Formula & System & Method & Remark & Result \\
\hline
C–O cleavage step CO(a) → C(a) + O(a) on the Ru(0001) facet precovered by CO at a surface density of 5.9 per nm² & simulation cell of 1.02 nm² in the surface plane & optB88-vdW//rev-vdW-DF2 & the same calculation in rev-vdW-DF2 missed its lab check on clean surfaces' barriers & transition-state energy relative to the adsorbed reactant 2.13 eV; reverse E$_{a}$ relative to isolated adsorbed products 2.12 eV; TS energy shift, covered minus clean surface, gas-referenced 0.12 eV \\
reaction CO* → C* + O* on N-terminated ε-TaN(10-11) & - & rev-vdW-DF2 & this method missed its lab check & transition-state energy relative to the adsorbed reactant 0.71 eV; E$_{TS}$ − E(gas-phase reactant) -1.25 eV \\
CH$_{3}$CO(ads) → CH$_{2}$CO(ads) + H(ads) on the Co(0001) surface & - & optB88-vdW//rev-vdW-DF2 & the same calculation in rev-vdW-DF2 missed its lab check & transition-state energy relative to the adsorbed reactant 0.77 eV \\
reaction star-C4* → CCC* + C* on Si-terminated PtSi(011) (axes b < a < c) & star-C4: three bare carbon atoms around a fourth & RPBE//rev-vdW-DF2 & the surface itself rearranges & transition-state energy relative to the adsorbed reactant 0.67 eV \\
elementary step cyclo[CH$_{2}$CH$_{2}$CH$_{2}$CHCH]* → cyclo[CH$_{2}$CH$_{2}$CHCHCH]* + H* on the Rh(211) surface & - & rev-vdW-DF2 & this method missed its lab check & transition-state energy relative to the adsorbed reactant 0.23 eV; E$_{TS}$ − E(gas-phase reactant) -1.65 eV \\
dissociation step *CH$_{2}$C(CH)O → *CH$_{2}$CO + *CH on the (111) facet of Ir & - & RPBE//rev-vdW-DF2 & - & transition-state energy relative to the adsorbed reactant 0.50 eV \\
reaction Ni(CH2CHCH2)(Cp)* → Ni(Cp)* + CH2CHCH2* on Si-terminated NiSi2(111) & - & rev-vdW-DF2 & this method missed its lab check; DFT didn't follow the whole path & transition-state energy relative to the adsorbed reactant 0.31 eV; E$_{TS}$ − E(gas-phase reactant) -1.41 eV \\
the reaction cyclo[CH(Si)CHCHCHCH]* → (Cp)* + Si* on Si-terminated hexagonal MoSi2(10-11) & - & r2SCAN+rVV10//rev-vdW-DF2 & the same calculation in rev-vdW-DF2 missed its lab check & transition-state energy relative to the adsorbed reactant 1.34 eV \\
the reaction (CH3)3CN* → CH3C(CH2)(CH3)N* + H* on Mo(110) & - & rev-vdW-DF2 & this method missed its lab check & transition-state energy relative to the adsorbed reactant 0.86 eV \\
CH$_{3}$N(C)CH$_{2}$CNCH$_{3}$(ads) → CH$_{3}$N(C)CH$_{2}$CNCH$_{2}$(ads) + H(ads) on the Ni(111) surface & - & optB88-vdW//rev-vdW-DF2 & the same calculation in rev-vdW-DF2 missed its lab check & transition-state energy relative to the adsorbed reactant 1.25 eV \\
C$_{2}$H$_{5}$(ads) → CH$_{3}$(ads) + CH$_{2}$(ads) on δ-Ni$_{2}$Si(100) with Ni termination, axes b < a < c & - & optB88-vdW//rev-vdW-DF2 & the same calculation in rev-vdW-DF2 missed its lab check & transition-state energy relative to the adsorbed reactant 1.03 eV \\
loss of one O atom from adsorbed CO$_{2}$ to the Al/Ir-terminated IrAl(110) surface, leaving CO* and O* & - & RPBE//rev-vdW-DF2 & the reactant is unbound in this method, so this means little & transition-state energy relative to the adsorbed reactant 0.17 eV \\
reaction Ti(CH3CH(CH3)O)3(CH3C(CH3)O)* → Ti(CH3CH(CH3)O)3* + CH3C(CH3)O* on Si-terminated C54-TiSi2(111) & - & rev-vdW-DF2 & this method missed its lab check & transition-state energy relative to the adsorbed reactant 0.75 eV \\
AlH$_{3}$(N(CH$_{3}$)$_{3}$)(a) → AlH$_{2}$(N(CH$_{3}$)$_{3}$)(a) + H(a) on CoAl (110) with Al/Co termination & - & r2SCAN+rVV10//rev-vdW-DF2 & the same calculation in rev-vdW-DF2 missed its lab check; it probably has a faster way to split; the slab's lower magnetic state isn't used & transition-state energy relative to the adsorbed reactant 0.05 eV; E$_{TS}$ − E(gas-phase reactant) -3.87 eV \\
the reaction CH3C(O)CHC(O)CH2O* → CH3C(O)CHC(O)CHO* + H* on Cu(111) & - & rev-vdW-DF2 & this method missed its lab check & transition-state energy relative to the adsorbed reactant 0.88 eV \\
loss of one H atom from adsorbed CH$_{3}$C(CH$_{2}$)N to the Co/Si-terminated CoSi(100) surface, leaving CH$_{3}$C(CH)N* and H* & - & RPBE//rev-vdW-DF2 & - & transition-state energy relative to the adsorbed reactant 0.81 eV \\